MgSiSr(1 0 0) surface (Pnma) (7.7 Å thick) was studied in HSE12s, where its ionisation energy equals 3.54 eV.